Computed values

Calculations on Mg2MnCo3 (space group P63/mmc, #194) with PBE yield a V/N of 13.4 Å³/atom.
With PBEsol against the same structure, we obtain for CsCdAs (space group P63/mmc, #194) (compare: structure) an E − E_ref (PBEsol, ref: lower-energy structure in the trial report) of 42 meV/atom.